Computed values

a-SnO₂–ZnO–In₂O₃ (45.5 mol% SnO₂, 40.9 mol% ZnO, 13.6 mol% In₂O₃)
functional: r²SCAN
remark: a learned potential made the glass
static dielectric constant: 15.1